Computed values

diamond cubic silicon (Fd-3m, no. 227), substitutional Sc (ScSi), spin state with total moment 0 μB for defect charge +1 and 1 μB for defect charge 0, metastable form of the defect at charge +1 / DFT-HSE06 (remark: a lower electronic state was found; one charge would lose its carrier to a band; such values missed their lab check) / relaxation energy (charge +1, from the geometry of charge 0): 0.19 eV / relaxation energy (charge 0, from the geometry of charge +1): 0.23 eV
antipolar Pbca-HfO2 with 6.25% of the host cations replaced by cerium, in-plane cell vectors of the polar phase's (111) plane scaled by -1% biaxial strain, own orientation of lowest energy, one special quasi-random Hf30Ce2O64 cell / DFT-PBEsol (remark: not checked against measurements) / shortest edge of the pseudocubic cell: 5.012 Å / middle edge of the pseudocubic cell: 5.053 Å / longest edge of the pseudocubic cell: 5.217 Å
the gas-phase dissociative ionization e⁻ + Ir(Me-amd)(cod) → Ir(cod) + Me-amd⁺ (rearranged) + 2 e⁻, Me-amd: N,N'-dimethylacetamidinato, cod: 1,5-cyclooctadiene / r2SCAN-D4//ωB97X-D3(BJ) (remark: not checked against measurements) / thermochemical threshold energy at 0 K: 12.94 eV
the gas-phase dissociative electron attachment e⁻ + GeClBr → GeCl + Br⁻ / CCSD(T)//ωB97X-D3(BJ) (remark: not checked against measurements) / thermochemical threshold energy at 0 K: 0.15 eV
gaseous ZrCl3(NMe2), name: trichloro(dimethylamido)zirconium / ωB97M-V without VV10//ωB97X-D3(BJ) (remark: not checked against measurements) / mean static electronic polarizability: 17.6 Å³
(Y, Ta) co-doped monoclinic ZrO2 (P21/c) with 3.12% Y and 3.12% Ta on the cation sites, zero external stress, random alloy modelled by one Zr30YTaO64 SQS / r2SCAN+rVV10 (remark: not checked against measurements) / mean optical permittivity: 4.89
CHCN⁺ formation from gas-phase CH2CN (e⁻ + CH2CN → CHCN⁺ + H + 2e⁻), parent molecule: cyanomethyl radical / PBE0-D3(BJ)//ωB97X-D3(BJ) (remark: not checked against measurements) / thermochemical threshold energy at 0 K: 15.04 eV
AlCl3 adsorbed on Ge(100)-(2×1), with one H on each dimer atom, coverage 0.78 per nm², intact / ωB97M-V//r2SCAN+rVV10 (remark: not checked against measurements) / adsorption energy (against half a free Al2Cl6 molecule): -0.23 eV
MgCl2(10-14), reaction Mg* + Cl* + HBr(g) → MgBr* + HCl(g) at a top Mg atom (originally bonded to 5 Cl), 1.56 nm² cell / RPBE//r2SCAN+rVV10 (remark: not checked against measurements) / reaction energy of the ligand's uptake: 0.05 eV
monoclinic P21/c HfO2 with 3.12% Ca substitution on the cation sublattice and, on the O sublattice, 1.56% charge-compensating plus 1.56% uncompensated vacancies, zero external stress, random alloy modelled by one Hf31CaO62 SQS / DFT-r2SCAN (remark: not checked against measurements) / shortest edge of the pseudocubic cell: 5.122 Å / middle edge of the pseudocubic cell: 5.183 Å / longest edge of the pseudocubic cell: 5.300 Å
Ge at the Cu(111)/β-Si3N4(0001) coincidence interface, 1 solute per 0.50 nm², 9:1 surface unit cell match, twist angle 0°, Si3N4 strain -0.3% and -0.3% / DFT-PBEsol (remark: the same calculation in r2SCAN missed its lab check; an idealized interface, with no sites tried inside the Si3N4; the conductor would break within itself first; the fracture surfaces are metastable; includes a transfer of charge that parted faces wouldn't have) / Rice-Wang change in the work of separation per solute atom (negative if embrittling) (solute on the Si3N4 fracture surface): 0.25 eV
2H-WSe2 (P63/mmc), Te on Se's site, with the pure elements as reservoirs / rev-vdW-DF2 with HSE06 band edges (remark: not checked against measurements) / formation energy with Fermi level in mid gap: 0.86 eV / most stable charge with Fermi level in mid gap: 0.00 e